When V₂WNb₂ intermetallic (space group R-3m) is calculated with hybrid DFT (HSE06), the calculated bandgap is 0.00 eV.

When K2NiF4-type calcium orthogermanate (+0.75% biaxial strain in the (001) plane) is calculated with B1WC, the calculated bandgap is 4.72 eV.

When Ca₂Al₃Ga₅ intermetallic (space group Pm) is calculated with HSE12+SOC, the calculated bandgap is 0.00 eV.

When Hf₆PdSn intermetallic (space group P3) is calculated with DFT (r2SCAN), the calculated bandgap is 0.00 eV.

When PbBr₄ (lead tetrabromide) (space group C2/c) (at 8 GPa) is calculated with QSGW, the calculated bandgap is 2.70 eV.

We ran vdW-DF2 on NbMo₈ intermetallic (space group I4/mmm) (+1% biaxial strain in the (001) plane) and found that its calculated bandgap is 0.00 eV.

We ran hybrid DFT (HSE06) on the barium magnesium cadmium arsenide Ba₂MgCdAs₄ (space group I-4m2) and found that its calculated bandgap is 0.26 eV.

When a nanosheet of FeOCl (iron oxychloride) is calculated with DFT-PBEsol (remark: not the ground state), the calculated bandgap is 0.00 eV.

We ran HISS on the lanthanum cobalt silicide LaCoSi₂ (space group Cmcm) and found that its calculated bandgap is 0.00 eV.

We ran DD-r²SCANH on the iridium bismuth sulfide IrBiS (space group P2₁3) and found that its calculated bandgap is 1.24 eV.

We ran DFT (LDA) on CaCdMg₄Cu₄ intermetallic (space group P-1) and found that its calculated bandgap is 0.00 eV.

We ran DSH on Na₂TlPSe₄ (space group I-42m) and found that its calculated bandgap is 3.30 eV.

We ran r²SCAN0 on K2CaTiSe4 (space group P1) and found that its calculated bandgap is 2.68 eV.

We ran hybrid DFT (HSE06) on double perovskite barium magnesium tungstate (space group Fm-3m) and found that its calculated bandgap is 4.37 eV.

We ran PBEsol+DMFT on YPd4Cu2Si (space group R-3m) and found that its calculated bandgap is 0.00 eV.

We ran hybrid DFT (HSE06) on the manganese platinum antimonide MnPt₅Sb (space group P4/mmm) (on the lattice of MnCu5Sb) and found that its calculated bandgap is 0.00 eV.

We ran OFR2 on the niobium hafnium platinum sulfide NbHfPt₂S₈ (space group C2/m) and found that its calculated bandgap is 0.00 eV.

When the silver zirconium fluoride Ag₇Zr₆F₃₁ (space group R-3) (-1% uniaxial strain along [11-20]) is calculated with DFT (r2SCAN), the calculated bandgap is 3.25 eV.

We ran AM05 on LaFe₂Sn intermetallic (space group P6₃/mmc) (on the lattice of LaFe2Ge) and found that its calculated bandgap is 0.00 eV.

When YNiCu intermetallic (space group Pmma) (+2% biaxial strain in the (100) plane, other dimensions held) is calculated with hybrid DFT (HSE06), the calculated bandgap is 0.00 eV.

We ran DFT-PBEsol on Ga₃BN₃Sb (space group Cm) (at 9 GPa) and found that its calculated bandgap is 0.00 eV.

We ran r²SCAN50 on the lithium gold hydride LiAuH₂ (space group R-3m) and found that its calculated bandgap is 3.32 eV.

We ran DFT-PBEsol on the zirconium chromium arsenide Zr₆CrAs₂ (space group P-62m) (at 15 GPa) and found that its calculated bandgap is 0.00 eV.

Experiment gives BaTiO3 (Pm-3m) a band gap of 3.41 eV (thermal gap from high-temperature equilibrium conductivity (above 600 C), conductivity minimum vs PO2). We ran DFT (LDA) on cubic perovskite barium titanate and found that its calculated bandgap is 1.70 eV.